Si(111):Cl, reaction SiH4(g) + Cl* → SiH3* + HCl(g) (exchange with a surface group; the two bonds swap partners) at a surface Si atom, calculated in a cell of 1.15 square nanometers / HSE06-D3(BJ)//r2SCAN+rVV10 (remark: its k-points omit Γ, so the gap may be too wide) / calculated gap of the thin slab with its surface states (before the step): 1.61 eV / highest occupied level of the slab (before the step, relative to vacuum): -6.34 eV / lowest unoccupied level of the slab (before the step, relative to vacuum): -4.73 eV / calculated gap of the thin slab with its surface states (at the transition state): 1.61 eV / calculated gap of the thin slab with its surface states (after the step, with any gaseous product gone): 1.63 eV / highest occupied level of the slab (after the step, with any gaseous product gone, relative to vacuum): -6.16 eV
α-cristobalite SiO2(101) with a single-silanol density of 4.9 nm⁻², reaction O-GaCl2* + H2O → O-GaCl(OH)* + HCl (co-reactant's ligand exchange; following O-H* + GaCl3 → O-GaCl2* + HCl; the grafted Ga is bonded to one O and one OH of the surface), calculated in a cell of 1.63 square nanometers / HSE06-D3(BJ)//r2SCAN+rVV10 / calculated gap of the thin slab with its surface states (before the step): 7.23 eV / highest occupied level of the slab (before the step, relative to vacuum): -9.18 eV / lowest unoccupied level of the slab (before the step, relative to vacuum): -1.95 eV / calculated gap of the thin slab with its surface states (at the transition state): 5.79 eV / calculated gap of the thin slab with its surface states (after the step, with any gaseous product gone): 7.21 eV / highest occupied level of the slab (after the step, with any gaseous product gone, relative to vacuum): -8.88 eV
hydroxylated α-Al2O3(0001), with 15.3 bridging OH per nm², reaction O-SiH(NMe2)2* + H2O → O-SiH(NMe2)(OH)* + HNMe2 (co-reactant's ligand exchange; following O-H* + SiH(NMe2)3 → O-SiH(NMe2)2* + HNMe2; the grafted Si is bonded to one O of the surface), 1.37 nm² cell / r2SCAN+rVV10 / calculated gap of the thin slab with its surface states (before the step): 4.38 eV / calculated gap of the thin slab with its surface states (at the transition state): 4.36 eV / calculated gap of the thin slab with its surface states (after the step, with any gaseous product gone): 4.70 eV